* Co3Ni4Al7 (Pm): DFT-r2SCAN D(E) averaged from about 0.4 eV below to about 0.4 eV above E_F 0.515 states/eV per atom
* palladium triphosphide (PdP3) (No. 204), S substitutional on P (S_P), sublattice concentration 1/24: r²SCAN+rVV10 D(E) averaged from about 0.4 eV below to about 0.4 eV above E_F 0.360 states/eV per atom
* Al2Fe3Si3 (No. 2), Te substitutional on Al (Te_Al) (13-fold site), sublattice concentration 1/8: PBEsol+U net magnetic moment of the simulation cell (spin only) 15 μ_B, largest atomic spin magnetic moment 1.882 μ_B
* CrSc2SbO8 (No. 65), Ca substitutional on Sc (Ca_Sc), sublattice concentration 1/8: r²SCAN+rVV10 (remark: doubtful: the moment doesn't fit the electron count, so bands are partly filled on this k-mesh) net magnetic moment of the simulation cell (spin only) 3.927 μ_B, largest atomic spin magnetic moment 1.043 μ_B
* AlW2TiC2 (No. 194), Ga substitutional on Al (Ga_Al), sublattice concentration 1/8: GAM D(E) averaged from about 0.4 eV below to about 0.4 eV above E_F 0.433 states/eV per atom
* BiMgO3 (No. 148): MACE-MPA-0 (machine-learned potential) bulk elastic modulus 126 GPa
* Zn4Au8FeMn3 (No. 221): MACE-MPA-0 (machine-learned potential) polycrystalline shear modulus in the Voigt-Reuss-Hill approximation 21.55 GPa, Young's modulus E in the Hill approximation 61.08 GPa, frequency of the highest optical mode at Γ in the computed cell 179.1 cm^-1, mixing energy relative to MnAu2Zn and FeAu2Zn in the Fm-3m structure -8.702 meV atom⁻¹, VRH Poisson's ratio 0.417
* Co5Nb (No. 65): MACE-MPA-0 (machine-learned potential) lowest zone-center optical phonon frequency (negative if imaginary) 130.0 cm^-1
* ordered Rb0.5Li0.5Cl (100) (No. 63), film 6.1 angstroms in thickness: DFT-HSE06 ionization potential 7.0 eV
* Cu2SiSe4 (I-42m), Br substituting for Se, 1 in 20: DFT-r2SCAN substitution energy -0.5 eV
* Ca4GeTe2S3 (No. 5): DFT-HSE06 mass density 3.631 g/cm³, mean distance to the closest neighbouring atom 2.768 Å, a-axis lattice constant 13.25 Å, unit cell dimension b 6.060 Å, c lattice constant 9.377 Å, lattice angle β of the conventional cell 134.8 deg
* TiNb2Mo3 (P4/mmm): HSE03 calculated band-gap energy 0.0 eV